Calculated properties

Within DFT-PBEsol, CdO₆Sn₂Sr (R3) is found to have an atomic volume of 12.9 Å3/atom.

FeO₆Sr₂Y (Fm3̄m) was studied in WC (remark: not the ground state; doubtful: it includes the strain energy of another functional's geometry), where its formation energy equals -2.53 eV/atom.

Mo₃Sb₂Ta₃ (R32) (constrained to the V₃Mo₃Sb₂ lattice) was studied in DFT-r2SCAN, where its calculated band gap equals 0.00 eV.

Ba₂CdO₃ (Immm) was studied in SCAN+rVV10, where its average electron effective mass equals 0.38 m0.

Within EAM (force field), Co2AuCu (P4/mmm) (remark: doubtful: it relaxed to a cell whose proportions differ from the given one's by over 8%) is found to have a bulk modulus of 150 GPa.

Ba₂GaNbO₆ (Fm3̄m) was studied in DD-RSH-CAM+SOC, where its calculated band gap equals 6.05 eV.

Ag₈Mn (I4/mmm) was studied in PBEsol+DMFT (remark: not the ground state), where its largest screened d-shell local moment in the paramagnetic phase equals 3.870 Bohr magnetons and its max. instantaneous d moment equals 3.929 Bohr magnetons.

Within DFT-PBEsol, Al₂Bi₂Sr (P6₃/mmc) is found to have a lowest zone-centre optic mode frequency (negative when imaginary) of 27.71 cm⁻¹.

Within DFT-r2SCAN, Br₃Cl₃GeNaSc (P1) is found to have a m_h* (harmonic average over directions) of 1.313 m0.

Within DFT-HSE06, Ag₃AuCa₄P₄ (Imm2) is found to have a calculated band gap of 0.41 eV.

Within DFT-PBEsol, Ca4Ag3AuAs4 (Imm2) (on the lattice of Ca4Ag3AuP4) is found to have a lowest zone-centre optic mode frequency (negative when imaginary) of -56.70 cm⁻¹.

AlAsOZn (Pca2₁) was studied in DFT-r2SCAN, where its m_h* (harmonic average over directions) equals 0.666 m0.

Within optB86b-vdW, 3R-tungsten disulfide (-2.4% uniaxial strain parallel to [11̄00]) is found to have a strain-induced change in total energy of 7.888 meV/atom and a uniaxial stress (tension positive) of -5.842 GPa.

Within MS2, LiAgGa2Te4 (I-4) (remark: doubtful: it includes the strain energy of another functional's geometry) is found to have a formation energy of -0.45 eV/atom.

Within DFT-PBEsol, Mg3V2O8 (Cmce) (+0.5% biaxial strain in the (001) plane) is found to have a lowest zone-centre optic mode frequency (negative when imaginary) of 136.6 cm⁻¹, a mean electronic dielectric constant ε_∞ of 3.790 and an isotropically averaged refractive index n(λ → ∞) of 1.947.

Cu2CdSnSe3Te (Cm) was studied in DFT-PBEsol, where its bulk modulus equals 59 GPa.